DFT results

Compound, Space group, Method, Heat of formation [eV atom⁻¹]
Sr2BiNbO6, P4/mmm, r2SCAN, -2.50